Si, gallium at a substitutional site adjacent to gold at a substitutional site, charge -1, spin 1/2, about Cs symmetry, nucleus: Si with 4 Si at 2.35 to 2.37 Å, 2.36 Å from the atom with the most spin, mean of 2 alike / PBEsol on HSE06 geometries (remark: the isotropic part lacks core polarization) / isotropic ²⁹Si hyperfine coupling a -13.8 MHz / axial ²⁹Si hyperfine coupling b (A∥ = a + 2b) -3.29 MHz
4H-SiC, gallium on the silicon site adjacent to a carbon-on-silicon antisite defect, 4H polytype, charge 0, spin 1/2, on the hexagonal site of Si and the quasi-cubic site of Si, about Cs symmetry, nucleus: Si with 4 C at 1.87 to 1.93 Å, 1.93 Å from the atom with the most spin, mean of 2 alike / PBEsol on HSE06 geometries (remark: the isotropic part lacks core polarization) / isotropic ²⁹Si hyperfine coupling a 13.4 MHz / axial ²⁹Si hyperfine coupling b (A∥ = a + 2b) -0.91 MHz